First-principles data

compound & case & theory & remark & segregation energy of Lu from the film's middle, negative if favorable [eV per Lu] \\
\hline
free-standing (0001) film of hexagonal La$_{2}$O$_{3}$, space group P-3m1, 6 cation layers thick & 1 substitutional Lu on La sites per 53 Å² cell, first cation layer, no adsorbates, 2×2 in-plane supercell, hkl relative to a 3.9 Å × 3.9 Å × 6.1 Å cell & r2SCAN+rVV10 & this method missed its lab check & 0.408 \\